Computed values

Crystal & Symmetry & System & Functional & Remark & Change in the rigid work of separation per Ag atom (from the pure crystal's) [eV] & Peak traction (in rigid separation) [GPa] & Relative change in the peak traction (from the pure crystal's) [%] \\
\hline
Cu & Fm-3m, cubic & cleavage through a sheet of Ag on Cu sites in the (111) plane, 9.04 Ag atoms/nm² (1 per 2 primitive surface cells), charge-neutral supercell, cleaved between atomic layers 2.06 Å apart & DFT (r2SCAN) & not checked against measurements & -0.41 & 17.8 & -20.1 \\